DFT results

ferroelectric orthorhombic HfO2, zirconium-for-hafnium substitution, charge -1, spin 1/2, about C1 symmetry, nucleus: O with 3 Hf at 2.12 to 2.24 Å and 1 Zr at 2.22 Å, 2.22 Å from the atom with the most spin by DD-PBE0 on HSE06 geometries (remark: the electron may be partly the host's own) -> isotropic ¹⁷O hyperfine coupling a -5.36 MHz, axial ¹⁷O hyperfine coupling b (A∥ = a + 2b) -5.47 MHz, quadrupole coupling eQVzz/h of ¹⁷O 1.25 MHz, net spin on the atom (in its Voronoi cell) 0.069 electrons
theta-Al2O3, complex formed by hydrogen in an interstitial position and a silicon-for-aluminum substitution, charge +1, spin 1/2, on the Al site with 4 O at a mean 1.77 Å, about C1 symmetry, nucleus: O with 1 Si at 1.66 Å and 2 Al at 1.91 to 1.96 Å, 2.16 Å from the atom with the most spin by DD-PBE0 on HSE06 geometries (remark: this charge is never the stable one) -> isotropic ¹⁷O hyperfine coupling a -54.6 MHz, axial ¹⁷O hyperfine coupling b (A∥ = a + 2b) -9.99 MHz, net spin on the atom (in its Voronoi cell) 0.057 electrons